Computed values

[ωB97M-V//r2SCAN+rVV10] HfO2 (amorphous, bare surface), reaction [C6H6N]* + Ru(tmm)(CO)3 → [C6H6N]Ru(tmm)(CO)2* + CO (Ru(tmm)(CO)3 = tricarbonyl(trimethylenemethane)ruthenium) at a full inhibitor layer of aniline (bound by aniline → C6H6N* + H*; 1.7 per nm²), less one molecule per cell,, simulation cell cross-section 1.19 nm² (remark: not checked against measurements; an unconfirmed saddle; one patch of a glass that a learned potential made; the reference layer relaxed to a lower form): E_TS − E(separated reactants) = 0.46 eV, activation barrier from the adsorbed state = 1.59 eV